compound	theory	remark	deepest-site energy referenced to half the gas-phase Br2 energy, negative if favorable [eV]	energy of the deepest site relative to adsorption on the pristine sheet [eV]
single Br atom on free-standing 1L h-BN with a four-atom vacancy of one N plus its three first neighbours	RPBE-D3(0) on r²SCAN+rVV10 geometries	barely checked against measurements; bonds of the sheet break open	-0.53	-1.16